First-principles data

When RbGeBrI<sub>2</sub> (space group Cm) is calculated with PBEsol, the conduction-band effective mass is 0.26 m_e.

When Ga<sub>3</sub>PAs<sub>2</sub> (space group P6<sub>3</sub>mc) (+1.6% isotropic strain within the (10-10) plane) is calculated with PBEsol, the conduction-band effective mass is 0.04 m_e.

When indium oxide fluoride (space group Fddd) is calculated with r²SCAN+D3(BJ)-ATM, the conduction-band effective mass is 0.26 m_e.

We ran PBEsol on ordered CdS<sub>0.1</sub>Se<sub>0.9</sub> (space group Cm) and found that its conduction-band effective mass is 0.05 m_e.

We ran PBEsol on AlSc<sub>2</sub>YN<sub>4</sub> (space group I4/mmm) (remark: doubtful: the gap is so narrow that the bands may be inverted) and found that its conduction-band effective mass is 0.22 m_e.

When Mg<sub>4</sub>GeSiO<sub>8</sub> (space group P3m1) (+1.5% isotropic strain within the (10-10) plane) is calculated with PBEsol, the conduction-band effective mass is 0.40 m_e.

When rhombohedral BFO (space group R3c) (+0.75% isotropic strain within the (0001) plane) is calculated with PBEsol, the conduction-band effective mass is 4.27 m_e.

We ran r²SCAN on Hf2CaBaO6 (space group P4/mmm, tetragonal) and found that its conduction-band effective mass is 0.50 m_e.

We ran TASK on GaAl2As3 (space group I-4m2) and found that its conduction-band effective mass is 0.20 m_e.

When TiSiC<sub>2</sub> (space group P6<sub>3</sub>mc) ([1-100] axis strained uniaxially by -3%) is calculated with GLLB-SC, the conduction-band effective mass is 0.51 m_e.

We ran LDA on BiI3 (space group P-3) (+3.6% biaxial strain in the (0001) plane) and found that its conduction-band effective mass is 0.61 m_e.

We ran LDA on BiCuAsCl (space group P3m1) and found that its conduction-band effective mass is 0.40 m_e.

When MoHfGaAlO<sub>8</sub> (space group Cm) (+1.2% isotropic strain within the (010) plane) is calculated with vdW-DF-C09 (remark: doubtful), the conduction-band effective mass is 2.19 m_e.

When Zr<sub>2</sub>Hf<sub>2</sub>S<sub>3</sub>Se<sub>5</sub> (space group P3m1) (+1% isotropic strain within the (0001) plane) is calculated with LDA (remark: doubtful: the gap is so narrow that the bands may be inverted), the conduction-band effective mass is 0.44 m_e.

When TiGeSi<sub>2</sub>N<sub>4</sub>O<sub>2</sub> (space group P1) is calculated with LDA (remark: doubtful), the conduction-band effective mass is 1.34 m_e.

When a sheet of Sn3S2Se4 is calculated with PBEsol (remark: doubtful), the conduction-band effective mass is 0.33 m_e.

We ran AM05 on HfGeSi<sub>2</sub>O<sub>8</sub> (space group Imm2) (under 10 GPa) and found that its conduction-band effective mass is 0.41 m_e.

We ran r²SCAN on Al<sub>2</sub>LuLaO<sub>6</sub> (space group I-42m) and found that its conduction-band effective mass is 0.67 m_e.

When B<sub>5</sub>NP<sub>4</sub> (space group Cm) is calculated with PBE+D3(BJ), the conduction-band effective mass is 0.38 m_e.

We ran PBEsol on PbBa<sub>2</sub>GeF<sub>12</sub> (space group C2/m) ([010] axis strained uniaxially by -1.5%) and found that its conduction-band effective mass is 1.22 m_e.

When ordered Cd<sub>0.5</sub>Zn<sub>0.5</sub>Te (space group P-4m2) (-2% isotropic strain within the (001) plane) is calculated with PBE, the conduction-band effective mass is 0.07 m_e.

We ran PBE on BiIn3O6 (space group R3) and found that its conduction-band effective mass is 0.88 m_e.

When BaPbZrSnO6 (space group Pmmm) is calculated with PBEsol, the conduction-band effective mass is 0.44 m_e.

When Nb<sub>2</sub>LiNaO<sub>6</sub> (space group R3) (+2% equibiaxial strain in (0001), other strain components zero) is calculated with PBE, the conduction-band effective mass is 1.11 m_e.